amorphous InGaZnO₄ generated with a cooling rate of 270 K/ps, O atom (bonded to 1 In and 2 Ga; 2.93 Å from the defect) at interstitial H (charge -1; as H on metal; nearest metals Zn at 1.6 Å, In at 2.1 Å, Ga at 2.3 Å, Ga at 2.9 Å and Ga at 3.0 Å) by r2SCAN (remark: not checked against measurements; a learned potential made the glass; usually not the lowest form at this charge; without the cell's charged background, about 0.2 eV higher per unit of positive charge; with the core hole its sign may differ) → initial-state ΔBE(O 1s) vs. the O mean in the defect-free film 0.14 eV, O 1s binding energy shift in the initial-state approximation, relative to the same atom without the defect -0.15 eV